Crystal & Space group & Case & Theory & Remark & Surface energy [J/m²] \\
\hline
(1 1 0) cubic GaCu2Mn surface & Fm-3m & 6.2 Å slab & HSE06 & doubtful: it includes the strain energy of another functional's geometry & 1.2 \\
(1 1 0) tetragonal ordered Mg0.5Zn0.5Sc surface & P4/mmm & 9.4 Å slab & r²SCAN & - & 1.3 \\
(1 0 0) monoclinic MoTi4 surface & P2_1/m & 8.9 Å slab & PBEsol & - & 2.2 \\
(1 0 0) tetragonal Au3V surface & P4/nmm & 4.7 Å slab & PBEsol & - & 1.4 \\
(11-20) trigonal AlW2 surface & P-3m1 & 13.3 Å slab & PBEsol & - & 2.7 \\
(11-20) hexagonal VTa3N4 surface & P-6m2 & 7.2 Å slab & PBEsol & - & 3.3 \\
CoSn4 & Ccce & (010) surface, 17.2 Å film & PET-OMat-S (machine-learned potential) & - & 0.4 \\
(1 1 0) monoclinic CoV10 surface & C2/m & 7.7 Å slab & OFR2 & doubtful: it includes the strain energy of another functional's geometry & 3.0 \\
Ni3AgSn2Bi & Cm & (010) surface, 8.3 Å film & PBEsol & - & 1.0 \\
MoNi2 & Cmcm & (001) surface, 4.2 Å film & PBEsol & - & 2.5 \\
(1 1 0) tetragonal Nb5Ta2 surface & I4/mmm & 4.6 Å slab & HSE06 & doubtful: it includes the strain energy of another functional's geometry & 2.4 \\
(0 0 1) tetragonal Nb2TaO6 surface & P4_2/mnm & 8.7 Å slab & PBEsol & - & 1.2 \\
(11-20) hexagonal scandium monosulphide surface & P6_3/mmc & 7.2 Å slab & HSE06 & doubtful: it includes the strain energy of another functional's geometry & 1.1 \\
(11-20) rhombohedral PtCo surface & R3m & 5.3 Å slab & MEAM (force field) & - & 2.2 \\
(0 1 0) orthorhombic Zn2AuCa surface & Cmcm & 9.9 Å slab & r2SCAN+SOC & - & 0.8 \\
(0 1 0) monoclinic Ti5ZrC6 surface & C2/m & 13.9 Å slab & PET-MAD-S 1.6 (machine-learned potential) & - & 4.0 \\
(1 1 0) tetragonal Ni4IrSc5 surface & P4/mmm & 6.6 Å slab & PBEsol & - & 1.6 \\
(0 1 0) monoclinic MoCrY2CSi2 surface & Cm & 7.4 Å slab & PBEsol & - & 2.3 \\
(0 1 0) orthorhombic Al5Ru6Ti surface & Cmmm & 19.0 Å slab & optPBE-vdW & doubtful: it includes the strain energy of another functional's geometry & 2.3 \\
(0 0 1) tetragonal Ir8W surface & I4/mmm & 7.7 Å slab & LDA & doubtful: it includes the strain energy of another functional's geometry & 4.1 \\
AlBiS2 & P2/c & (010) surface, 10.5 Å film & PBEsol & - & 0.5 \\
(0 1 0) orthorhombic GaZnBa surface & Pnma & 9.7 Å slab & r²SCAN & - & 0.5 \\
(0 1 0) monoclinic CaAs2 surface & P2_1/m & 9.4 Å slab & SCAN & doubtful: it includes the strain energy of another functional's geometry & 0.8 \\
(1 0 0) tetragonal SnAlS2 surface & I4/mcm & 7.8 Å slab & r²SCAN & - & 0.1 \\
(10-11) rhombohedral Ti2Se3 surface & R-3c & 5.2 Å slab & HSE06 & doubtful: it includes the strain energy of another functional's geometry & 0.4 \\
ScFeSi & I4/mmm & (100) surface, 7.7 Å film & HSE06 & doubtful: it includes the strain energy of another functional's geometry & 1.5 \\
(0001) rhombohedral Nb3C2 surface & R-3c & 12.5 Å slab & HSE06 & doubtful: it includes the strain energy of another functional's geometry & 3.5 \\
(1 1 0) tetragonal Al5CuCo2Ru2 surface & P4/mmm & 4.2 Å slab & MACE-MPA-0 (machine-learned potential) & - & 1.9 \\
(1 1 0) tetragonal Ir2HfY surface & P4/mmm & 9.1 Å slab & PET-OMAD-S (machine-learned potential) & - & 1.6 \\
RhNi4 & I4/mmm & (110) surface, 3.6 Å film & HSE06 & doubtful: it includes the strain energy of another functional's geometry & 1.7 \\
Zn2InAl2 & I4/mmm & (100) surface, 7.9 Å film & r2SCAN+SOC & - & 0.9 \\
(0 1 0) monoclinic ordered PbS0.25Se0.75 surface & C2/m & 4.3 Å slab & SCAN & doubtful: it includes the strain energy of another functional's geometry & 0.3 \\